Simulation summary

Si, Cdᵢ center, charge +1, spin 1/2, about Td symmetry, nucleus: Si with 4 Si at 2.35 Å, 9.73 Å from the atom with the most spin, mean of 12 alike; PBEsol on HSE06 geometries (remark: this charge is never the stable one; probably depends on the cell's size); local spin population from Voronoi analysis 0.005 electrons